[rev-vdW-DF2] Pt(CH2CHCH2)(CH2CHCH)* decomposition to Pt(CH2CHCH2)* + CH2CHCH* on an Si-terminated PtSi(011) slab with axes labelled so that b < a < c (remark: the barrier may be far too high, as the path may not begin at the reactant's lowest pose; DFT didn't follow the whole path): Pt-C distance in the transition state (breaking bond) = 2.32 Å, magnitude of the transition state's imaginary frequency (rigid slab) = 87 cm-1, net Bader charge on the adsorbate in the transition state = -1.79 e, zero-point correction to the forward barrier = -0.04 eV